Compound & Case & Theory & Remark & Passivation reaction energy (negative if exothermic) exchanging atoms with N2 molecules and H2 molecules (Fermi level at mid-gap of amorphous In2O3) [eV] & Passivation reaction energy (negative if exothermic) from NH3, releasing H2 (Fermi level at mid-gap of amorphous In2O3) [eV] \\
\hline
vacant O site with NH introduced, near the interface of amorphous HfO₂ on amorphous In₂O₃ & 1.3 Å into the amorphous In2O3 from interface 1 & DFT (r2SCAN) & one site in one model; a nearby site is lower; a lower state of another sort isn't counted; a lower structure may be missing; the passivant doesn't stay bonded at the defect; includes a wider rearrangement of the stack; not checked against measurements & 0.99 & 1.98 \\